According to DFT-PBEsol, orthorhombic CsEuScF7 (space group Cmcm, no. 63) has a PBEsol gap of the bands other than f, at the valence in the Hubbard-I limit of 6.2 eV.